{"formula": "N vacancy in the near-interface region of Si3N4 on polar-face Al0.25Ga0.75N", "case": "5.3 Å into the amorphous Si3N4 from interface 2, the N face, (000-1), of Al0.25Ga0.75N against Si3N4, at a site bonded to 3 Si", "xc": "DFT-HSE06", "remark": "one site in one model; this method missed its lab check", "isotropic hyperfine coupling constant A_iso of the 29Si nucleus with the most spin density, charge state +2 [MHz]": -832.9}